Calculated properties

Calculations on Ru at the Σ5 symmetric tilt grain boundary with [001] tilt axis and (310) GB plane in bcc W (1 solute atom per 0.79 nm²) with DFT (r2SCAN) (remark: not checked against measurements) yield a solute segregation energy at the as-cleaved fracture surface, no redistribution to more stable sites, relative to a substitutional site in bulk W (negative means attraction to the surface) of -1.53 eV.